## non-crystalline In-Zn oxide of metal composition In:Zn = 1:5, Zn atom (bonded to 4 O; 2.94 Å from the defect) at interstitial H (charge +1; as a hydroxyl; nearest metals Zn at 2.3 Å, Zn at 2.4 Å, Zn at 2.6 Å, Zn at 2.7 Å and Zn at 2.8 Å)
DFT-r2SCAN results
remark: such values missed their lab check; a learned potential made the glass; includes a lasting rearrangement of the glass
⁶⁷Zn NQCC (C_Q): 29.9 MHz
η (EFG): 0.57

## amorphous Ga-Zn oxide (Ga:Zn = 1:5), Zn atom (bonded to 4 O; 3.19 Å from the defect) at an O vacancy holding two H (charge 0; as two H on metals; the missing O was bonded to 1 Ga and 3 Zn; nearest metals Ga at 1.8 Å, Zn at 2.0 Å, Zn at 2.7 Å, Zn at 2.8 Å and Zn at 3.1 Å)
LAK on r2SCAN geometries results
remark: such values missed their lab check; a learned potential made the glass
⁶⁷Zn NQCC (C_Q): 16.5 MHz

## non-crystalline Ga-Zn oxide of metal composition Ga:Zn = 1:2, Zn atom (bonded to 4 O; 3.69 Å from the defect) at interstitial H (charge -1; as H on metal; nearest metals Ga at 1.5 Å, Ga at 2.6 Å, Zn at 2.9 Å, Zn at 3.0 Å and Ga at 3.1 Å)
HSE06 on r2SCAN geometries results
remark: such values missed their lab check; a learned potential made the glass; usually not the lowest form at this charge; includes a lasting rearrangement of the glass; the sign means little, as η is near 1
⁶⁷Zn NQCC (C_Q): -17.4 MHz